DFT results

Crystal & Space group & System & Functional & Result \\
\hline
CoCu (11-20) & P-6m2 & 8.6 Å thin film & optB86b-vdW & D(E) averaged from about 0.2 eV below to about 0.2 eV above EF 1.081 states/eV per atom; highest spin moment of any atom 1.741 μB \\
Al2SeS & R3m & sheet, 3 layers & HSE06@PBE & calculated bandgap energy 2.25 eV \\